Relaxed structures from a DFT study of CH3C(O)CC(CH3)O adsorbed on Al/Rh-terminated RhAl(110) precovered with 5.9 O per nm²

They can include metastable forms and reference structures, such as a clean host or a free molecule. Learned potentials proposed many of the starting structures, and made any amorphous part.

A slab (Al32C5H6O8Rh32), relaxed in rev-vdW-DF2 with the first 32 atoms held:
83
Lattice="10.3569 0 0 -3.4523 9.7646 0 0 0 25" pbc="T T F"
Rh 0.863 1.221 6
Al 3.452 1.221 6
Rh 6.042 1.221 6
Al 8.631 1.221 6
Al 0 3.662 6
Rh 2.589 3.662 6
Al 5.178 3.662 6
Rh 7.768 3.662 6
Rh -0.863 6.103 6
Al 1.726 6.103 6
Rh 4.315 6.103 6
Al 6.905 6.103 6
Al -1.726 8.544 6
Rh 0.863 8.544 6
Al 3.452 8.544 6
Rh 6.042 8.544 6
Al 0 0 8.114
Rh 2.589 0 8.114
Al 5.178 0 8.114
Rh 7.768 0 8.114
Rh -0.863 2.441 8.114
Al 1.726 2.441 8.114
Rh 4.315 2.441 8.114
Al 6.905 2.441 8.114
Al -1.726 4.882 8.114
Rh 0.863 4.882 8.114
Al 3.452 4.882 8.114
Rh 6.042 4.882 8.114
Rh -2.589 7.324 8.114
Al 0 7.324 8.114
Rh 2.589 7.324 8.114
Al 5.179 7.324 8.114
Rh 0.867 1.222 10.192
Al 3.45 1.229 10.21
Rh 6.054 1.199 10.167
Al 5.19 3.648 10.227
Al 0.025 3.651 10.201
Rh 2.6 3.659 10.217
Rh 7.787 3.652 10.197
Rh -0.861 6.12 10.177
Al 1.742 6.092 10.202
Rh 4.322 6.076 10.183
Al 6.901 6.115 10.206
Al -1.738 8.546 10.208
Rh 0.848 8.555 10.197
Rh 6.029 8.576 10.219
Al 8.628 1.2 10.256
Al 3.477 8.514 10.251
Rh 2.553 0.007 12.136
Rh 0.887 4.875 12.149
Rh -2.589 7.324 12.143
Rh 4.42 2.333 12.164
Rh 9.468 2.493 12.178
Rh 6.154 4.856 12.156
Rh 2.582 7.282 12.163
Rh 7.63 0.028 12.338
Al -1.713 4.905 12.411
Al 6.908 2.471 12.46
Al 1.697 9.745 12.54
Al 1.754 2.471 12.607
Al -0.018 7.315 12.613
Al 3.443 4.862 12.687
Al 6.689 9.689 12.751
O 0.655 1.324 13.449
O 3.003 3.347 13.545
O 4.782 5.749 13.482
O -0.644 5.877 13.49
Al 4.897 7.527 13.526
O 0.613 8.714 13.54
O 6.558 8.155 13.671
O 7.302 2.661 14.244
C 7.321 0.308 14.483
C 7.377 1.608 15.014
O 3.929 7.778 15.047
C 3.582 8.99 15.347
H 1.822 8.439 16.337
C 7.682 1.968 16.442
H 8.571 2.618 16.424
C 2.703 9.063 16.563
H 5.806 0.305 16.801
H 6.862 2.57 16.864
H 7.892 1.108 17.082
H 3.205 8.608 17.43

A slab (Al32C5H6O8Rh32), relaxed in rev-vdW-DF2 with the first 32 atoms held:
83
Lattice="10.3569 0 0 -3.4523 9.7646 0 0 0 25" pbc="T T F"
Rh 0.863 1.221 6
Al 3.452 1.221 6
Rh 6.042 1.221 6
Al 8.631 1.221 6
Al 0 3.662 6
Rh 2.589 3.662 6
Al 5.178 3.662 6
Rh 7.768 3.662 6
Rh -0.863 6.103 6
Al 1.726 6.103 6
Rh 4.315 6.103 6
Al 6.905 6.103 6
Al -1.726 8.544 6
Rh 0.863 8.544 6
Al 3.452 8.544 6
Rh 6.042 8.544 6
Al 0 0 8.114
Rh 2.589 0 8.114
Al 5.178 0 8.114
Rh 7.768 0 8.114
Rh -0.863 2.441 8.114
Al 1.726 2.441 8.114
Rh 4.315 2.441 8.114
Al 6.905 2.441 8.114
Al -1.726 4.882 8.114
Rh 0.863 4.882 8.114
Al 3.452 4.882 8.114
Rh 6.042 4.882 8.114
Rh -2.589 7.324 8.114
Al 0 7.324 8.114
Rh 2.589 7.324 8.114
Al 5.179 7.324 8.114
Rh 0.864 1.237 10.178
Al 3.467 1.21 10.201
Rh 6.047 1.193 10.184
Al 8.626 1.234 10.206
Al -0.013 3.664 10.208
Rh 2.574 3.673 10.198
Rh 7.754 3.694 10.22
Rh -0.859 6.104 10.191
Al 1.724 6.112 10.21
Rh 4.327 6.083 10.168
Al -1.702 8.532 10.201
Rh 0.873 8.541 10.216
Al 3.464 8.531 10.226
Rh 6.061 8.534 10.196
Al 5.202 3.633 10.25
Al 6.901 6.083 10.256
Rh -0.864 2.443 12.144
Rh 0.826 4.89 12.136
Rh -0.84 9.758 12.148
Rh 4.307 2.399 12.161
Rh 2.691 7.217 12.163
Rh 7.739 7.376 12.179
Rh 4.428 9.739 12.155
Rh 5.901 4.905 12.337
Al 0.012 0.021 12.413
Al 3.423 4.866 12.547
Al 5.184 7.353 12.458
Al 1.707 2.434 12.61
Al 0.026 7.354 12.605
Al 1.718 9.747 12.685
Al 8.413 4.806 12.752
O -1.07 6.205 13.448
O 6.511 0.867 13.481
O 1.081 0.997 13.489
Al 6.623 2.645 13.527
O 2.337 3.831 13.54
O 1.275 8.232 13.542
O 8.283 3.275 13.675
O 5.51 7.532 14.254
C 5.529 5.177 14.476
O 5.632 2.883 15.038
C 5.561 6.474 15.018
C 5.248 4.085 15.332
H 3.482 3.487 16.278
C 4.339 4.134 16.526
C 5.809 6.828 16.458
H 6.676 7.508 16.478
H 3.957 5.131 16.755
H 4.956 7.397 16.859
H 6.025 5.969 17.098
H 4.831 3.694 17.406

A slab (Al32C5H6O8Rh32), relaxed in rev-vdW-DF2 with the first 32 atoms held:
83
Lattice="10.3569 0 0 -3.4523 9.7646 0 0 0 25" pbc="T T F"
Rh 0.863 1.221 6
Al 3.452 1.221 6
Rh 6.042 1.221 6
Al 8.631 1.221 6
Al 0 3.662 6
Rh 2.589 3.662 6
Al 5.178 3.662 6
Rh 7.768 3.662 6
Rh -0.863 6.103 6
Al 1.726 6.103 6
Rh 4.315 6.103 6
Al 6.905 6.103 6
Al -1.726 8.544 6
Rh 0.863 8.544 6
Al 3.452 8.544 6
Rh 6.042 8.544 6
Al 0 0 8.114
Rh 2.589 0 8.114
Al 5.178 0 8.114
Rh 7.768 0 8.114
Rh -0.863 2.441 8.114
Al 1.726 2.441 8.114
Rh 4.315 2.441 8.114
Al 6.905 2.441 8.114
Al -1.726 4.882 8.114
Rh 0.863 4.882 8.114
Al 3.452 4.882 8.114
Rh 6.042 4.882 8.114
Rh -2.589 7.324 8.114
Al 0 7.324 8.114
Rh 2.589 7.324 8.114
Al 5.179 7.324 8.114
Rh 0.862 1.218 10.209
Al 3.449 1.23 10.213
Rh 6.035 1.223 10.19
Al 0.021 3.643 10.203
Rh 2.605 3.645 10.214
Al 5.188 3.66 10.221
Rh 7.774 3.666 10.164
Rh -0.858 6.108 10.181
Al 1.746 6.097 10.204
Rh 4.32 6.077 10.196
Al 6.901 6.118 10.198
Al -1.732 8.539 10.199
Rh 0.837 8.559 10.185
Rh 6.03 8.575 10.219
Al 8.633 1.195 10.263
Al 3.485 8.525 10.252
Rh 2.539 0.017 12.12
Rh 0.868 4.886 12.143
Rh 6.157 4.872 12.142
Rh -2.59 7.322 12.121
Rh 4.35 2.421 12.184
Rh 9.413 2.529 12.19
Rh 2.593 7.295 12.162
Rh 7.62 0.023 12.356
Al 6.949 2.473 12.385
Al 1.673 9.705 12.442
Al -1.72 4.909 12.471
Al 1.675 2.47 12.609
Al -0.022 7.331 12.605
Al 3.475 4.98 12.716
Al 10.173 0.007 12.76
O 1.046 1.063 13.52
O 2.904 3.454 13.481
O -0.65 5.915 13.512
Al 4.895 7.496 13.517
O 0.607 8.735 13.523
O 4.856 5.717 13.59
O 6.539 8.191 13.585
O 5.984 2.431 13.954
C 6.855 0.29 14.408
C 6.047 1.379 14.76
O 4.221 7.946 15.142
C 3.744 9.109 15.414
H 4.131 1.907 15.466
C 5.06 1.488 15.886
H 4.836 0.531 16.364
H 5.415 2.212 16.637
C 3.715 9.377 16.897
H 7.067 0.667 17.159
H 4.647 8.981 17.322
H 2.89 8.807 17.354

A slab (Al32C5H6O8Rh32), relaxed in rev-vdW-DF2 with the first 32 atoms held:
83
Lattice="10.3569 0 0 -3.4523 9.7646 0 0 0 25" pbc="T T F"
Rh 0.863 1.221 6
Al 3.452 1.221 6
Rh 6.042 1.221 6
Al 8.631 1.221 6
Al 0 3.662 6
Rh 2.589 3.662 6
Al 5.178 3.662 6
Rh 7.768 3.662 6
Rh -0.863 6.103 6
Al 1.726 6.103 6
Rh 4.315 6.103 6
Al 6.905 6.103 6
Al -1.726 8.544 6
Rh 0.863 8.544 6
Al 3.452 8.544 6
Rh 6.042 8.544 6
Al 0 0 8.114
Rh 2.589 0 8.114
Al 5.178 0 8.114
Rh 7.768 0 8.114
Rh -0.863 2.441 8.114
Al 1.726 2.441 8.114
Rh 4.315 2.441 8.114
Al 6.905 2.441 8.114
Al -1.726 4.882 8.114
Rh 0.863 4.882 8.114
Al 3.452 4.882 8.114
Rh 6.042 4.882 8.114
Rh -2.589 7.324 8.114
Al 0 7.324 8.114
Rh 2.589 7.324 8.114
Al 5.179 7.324 8.114
Rh 0.877 1.222 10.215
Al 3.45 1.215 10.204
Rh 6.055 1.22 10.19
Al 8.63 1.217 10.207
Al -0.004 3.657 10.192
Rh 2.595 3.657 10.214
Al 5.175 3.667 10.211
Rh 7.747 3.669 10.222
Al 1.717 6.107 10.206
Rh 4.307 6.1 10.152
Al 6.888 6.106 10.216
Al -1.727 8.533 10.217
Rh 0.879 8.542 10.231
Rh 6.06 8.532 10.152
Al 3.468 8.552 10.222
Rh -0.871 6.102 10.252
Rh 4.357 2.398 12.14
Rh -0.86 2.456 12.142
Rh 0.876 4.842 12.144
Rh 2.684 7.271 12.15
Rh -0.84 9.736 12.149
Rh 5.971 4.941 12.161
Rh 4.441 9.675 12.186
Rh 7.614 7.382 12.259
Al 0.019 0.047 12.448
Al 8.588 4.985 12.544
Al 0 7.281 12.532
Al 1.73 2.356 12.638
Al 6.93 2.505 12.608
Al 3.429 4.731 12.569
Al 1.811 9.647 12.648
Al 5.275 7.522 13.173
O 4.282 6.056 13.405
O 5.841 1.372 13.473
O 8.099 3.537 13.507
O 2.24 3.812 13.546
O 0.642 8.623 13.54
O 1.077 0.972 13.574
O -0.595 5.953 13.82
C -2.474 7.211 14.371
C -1.432 6.448 14.814
O 5.721 7.962 14.934
C 6.965 7.866 15.249
H -1.081 4.8 16.085
H -2.919 9.691 16.14
C -1.094 5.9 16.154
H -0.077 6.213 16.439
C -2.964 8.633 16.457
H -1.967 8.358 16.812
H -1.809 6.195 16.929
H 6.641 8.555 17.254

A slab (Al32C5H6O8Rh32), relaxed in rev-vdW-DF2 with the first 32 atoms held:
83
Lattice="10.3569 0 0 -3.4523 9.7646 0 0 0 25" pbc="T T F"
Rh 0.863 1.221 6
Al 3.452 1.221 6
Rh 6.042 1.221 6
Al 8.631 1.221 6
Al 0 3.662 6
Rh 2.589 3.662 6
Al 5.178 3.662 6
Rh 7.768 3.662 6
Rh -0.863 6.103 6
Al 1.726 6.103 6
Rh 4.315 6.103 6
Al 6.905 6.103 6
Al -1.726 8.544 6
Rh 0.863 8.544 6
Al 3.452 8.544 6
Rh 6.042 8.544 6
Al 0 0 8.114
Rh 2.589 0 8.114
Al 5.178 0 8.114
Rh 7.768 0 8.114
Rh -0.863 2.441 8.114
Al 1.726 2.441 8.114
Rh 4.315 2.441 8.114
Al 6.905 2.441 8.114
Al -1.726 4.882 8.114
Rh 0.863 4.882 8.114
Al 3.452 4.882 8.114
Rh 6.042 4.882 8.114
Rh -2.589 7.324 8.114
Al 0 7.324 8.114
Rh 2.589 7.324 8.114
Al 5.179 7.324 8.114
Rh 0.873 1.219 10.222
Al 3.438 1.233 10.218
Rh 6.033 1.236 10.212
Al 8.624 1.203 10.185
Al -0.012 3.662 10.197
Rh 2.567 3.68 10.181
Al 5.162 3.673 10.196
Rh 7.76 3.661 10.186
Rh -0.875 6.093 10.241
Al 1.739 6.107 10.221
Rh 4.316 6.104 10.221
Al 6.9 6.11 10.238
Al 3.467 8.535 10.194
Rh 6.079 8.518 10.246
Al -1.727 8.551 10.248
Rh 0.863 8.558 10.155
Rh 9.437 2.431 12.102
Rh 4.318 9.747 12.138
Rh 4.273 2.485 12.156
Rh 0.871 4.847 12.165
Rh 6.003 4.88 12.157
Rh 2.504 7.43 12.168
Rh -0.759 9.724 12.242
Rh -2.467 7.279 12.326
Al 0.068 7.337 12.342
Al 5.163 0.02 12.489
Al 6.833 2.383 12.6
Al 8.57 4.819 12.593
Al 3.484 4.982 12.631
Al 6.905 9.752 12.598
Al 1.688 2.304 12.657
Al 5.173 7.293 12.663
O 2.596 3.638 13.433
O 6.306 0.937 13.526
O 0.348 1.492 13.526
O 7.366 3.821 13.501
O 3.908 6.427 13.604
O 6.303 8.362 13.56
O -0.533 4.975 13.968
C -1.173 7.226 14.111
O -1.084 9.583 14.408
C -0.527 6.122 14.647
C -1.338 8.447 14.889
H 1.356 5.75 15.541
C 0.355 6.09 15.856
H 7.301 8.511 16.062
C -1.97 8.411 16.246
H 0.452 7.065 16.345
H -0.026 5.344 16.571
H -1.815 7.463 16.773
H -1.644 9.267 16.85

A slab (Al32O6Rh32), relaxed in rev-vdW-DF2 with the first 32 atoms held:
70
Lattice="10.3569 0 0 -3.4523 9.7646 0 0 0 25" pbc="T T F"
Rh 0.863 1.221 6
Al 3.452 1.221 6
Rh 6.042 1.221 6
Al 8.631 1.221 6
Al 0 3.662 6
Rh 2.589 3.662 6
Al 5.178 3.662 6
Rh 7.768 3.662 6
Rh -0.863 6.103 6
Al 1.726 6.103 6
Rh 4.315 6.103 6
Al 6.905 6.103 6
Al -1.726 8.544 6
Rh 0.863 8.544 6
Al 3.452 8.544 6
Rh 6.042 8.544 6
Al 0 0 8.114
Rh 2.589 0 8.114
Al 5.178 0 8.114
Rh 7.768 0 8.114
Rh -0.863 2.441 8.114
Al 1.726 2.441 8.114
Rh 4.315 2.441 8.114
Al 6.905 2.441 8.114
Al -1.726 4.882 8.114
Rh 0.863 4.882 8.114
Al 3.452 4.882 8.114
Rh 6.042 4.882 8.114
Rh -2.589 7.324 8.114
Al 0 7.324 8.114
Rh 2.589 7.324 8.114
Al 5.179 7.324 8.114
Rh 0.859 1.221 10.225
Al 3.443 1.234 10.212
Rh 6.041 1.208 10.168
Al 8.643 1.211 10.222
Al 0.018 3.658 10.21
Rh 2.603 3.654 10.224
Al 5.181 3.661 10.236
Rh 7.781 3.661 10.17
Rh -0.871 6.124 10.201
Al 1.741 6.093 10.208
Rh 4.339 6.088 10.235
Al 6.9 6.093 10.226
Al 3.462 8.52 10.214
Al -1.736 8.552 10.208
Rh 0.841 8.553 10.168
Rh 6.041 8.552 10.195
Rh 2.588 0.001 12.151
Rh 7.662 0.033 12.193
Rh 4.428 2.332 12.196
Rh 9.398 2.526 12.186
Rh 6.185 4.787 12.207
Rh 0.888 4.882 12.155
Rh 2.596 7.301 12.158
Rh 7.727 7.359 12.151
Al 6.918 2.423 12.369
Al -1.723 4.909 12.495
Al 1.748 9.748 12.502
Al -0.012 0.067 12.611
Al -0.042 7.296 12.616
Al 1.731 2.478 12.663
Al 3.432 4.908 12.835
Al 5.043 7.257 12.783
O 0.528 1.492 13.545
O -0.628 5.881 13.533
O 6.218 8.41 13.466
O 0.635 8.718 13.471
O 3.028 3.324 13.561
O 4.824 5.703 13.631
